C3S2Cl4 (Cmcm) by r²SCAN+rVV10 => density 2.02 g/cm³, energy above the convex hull of competing phases 141 meV/atom, E_coh per atom 3.90 eV per atom